Vacancy-assisted K migration in cubic Al₃Sc [#221] (on Al's site, paired with a vacancy of Al) was studied in r2SCAN (remark: not checked against measurements; activation energies built on it missed their lab check), where its 3D migration barrier equals 1.92 eV and its peak energy of the highest impurity–vacancy exchange step, measured from the most strongly bound impurity–vacancy pair equals 1.92 eV.